Simulation summary

At the HSE06 + SOC level, holes in SrPt4As6 (C2/c) shows an absolute Seebeck coefficient S(T = 900 K) at doping level N = 1e+18 cm⁻³ of -22 uV/K, an absolute Seebeck coefficient S(T = 900 K) at doping level N = 1e+19 cm⁻³ of 285 uV/K, an absolute Seebeck coefficient S(T = 900 K) at doping level N = 1e+20 cm⁻³ of 270 uV/K and an absolute Seebeck coefficient S(T = 900 K) at doping level N = 1e+21 cm⁻³ of 97 uV/K.
At the r2SCAN level, Cu 2p core-level photoemission in wurtzite-stannite CdCu2GeS4 (reference: copper, in space group 225) shows a binding energy relative to the valence band maximum of 932.31 eV, a core-level shift of -0.39 eV, a core-level shift excluding final-state screening of -1.37 eV and a final-state screening contribution to the chemical shift of 0.98 eV.
According to r2SCAN, alpha-N4Si3 (#159) has a pressure shift rate of the highest-frequency vibrational mode of 4.6 cm-1/GPa, a −∂ln ν/∂ln V for the topmost phonon mode of 1.07, a lowest Grüneisen parameter among modes from 50 cm-1 upward of -0.67 and an elastic bulk modulus of 240 GPa. When it is measured, the bulk modulus is 228.5 GPa (α).
At the r2SCAN+rVV10 and HSE06 level, orthorhombic Ba2CrS4 (#62) shows a static εr of 15.6.
At the r2SCAN+U level, CaFe3O5 (Cmcm) (at 600 K) shows a grain-interior phonon thermal conductivity parallel to a at 100 nm grain size of 3.4 W/m-K, a single-grain lattice thermal conductivity κl (b axis, 100 nm grain) of 2.4 W/m-K and a lattice thermal conductivity κL of an individual 100 nm crystallite along the c axis of 2.4 W/m-K.
According to r2SCAN+U, CsNiF3 (R-3m) (at 300 K) has a 50% thermal conductivity accumulation frequency at 100 nm grain size of 47 1/cm and a 90% thermal conductivity accumulation frequency at 100 nm grain size of 187 1/cm.
At the r2SCAN level, tetragonal As2Sc3Te (#139) shows a dimensionless electron–phonon coupling (EPC) strength λ of 0.23, a partial λ of the lowest three phonon branches relative to λ_tot of 16 %, a superconducting Tc of 0.00 K, a Tc (anisotropic) of 0.00 K, an electronic specific heat coefficient γ including electron-phonon enhancement of 5.5 mJ/(K² mol of formula units) and a Fermi-level density of states g(EF) summed over spin of 0.31 per eV per atom.
According to r2SCAN, orthorhombic Na3OS3V (#36) has a root-mean-square displacement of Na along one axis at 298 K of 0.158 angstrom, a root-mean-square displacement of V along one axis at 298 K of 0.107 angstrom, a root-mean-square displacement of O along one axis at 298 K of 0.124 angstrom and a root-mean-square displacement of S along one axis at 298 K of 0.136 angstrom.
According to r2SCAN+U, hexagonal BFe2O12P3 (#176) has a pressure shift rate of the highest-frequency vibrational mode of 8.0 cm-1/GPa, a −∂ln ν/∂ln V for the topmost phonon mode of 0.42, a lowest Grüneisen parameter among modes from 50 cm-1 upward of -0.7 and an elastic bulk modulus of 73 GPa.
According to HSE06 + SOC, Ca3SiO (Imma) has an undoped Seebeck coefficient at room temperature of -58 uV/K, an undoped Seebeck coefficient at 600 K of 35 uV/K and an undoped Seebeck coefficient at 900 K of 52 uV/K.
At the r2SCAN + SOC level, negative charge carriers (e⁻) in monoclinic O7Ta2Th (#12) shows an absolute Seebeck coefficient S(T = 600 K) at doping level N = 1e+18 cm⁻³ of -633 uV/K, an absolute Seebeck coefficient S(T = 600 K) at doping level N = 1e+19 cm⁻³ of -435 uV/K, an absolute Seebeck coefficient S(T = 600 K) at doping level N = 1e+20 cm⁻³ of -238 uV/K and an absolute Seebeck coefficient S(T = 600 K) at doping level N = 1e+21 cm⁻³ of -60 uV/K.
At the r2SCAN+U level, triclinic BiMnO5V (#2) (temp. 600 K) shows a cubic anharmonic force as a percentage of the harmonic force at classical thermal displacements of 22, a percent of heat-carrying phonon scattering due to four-phonon processes of 14 and an off-diagonal contribution to lattice thermal conductivity in percent of 26.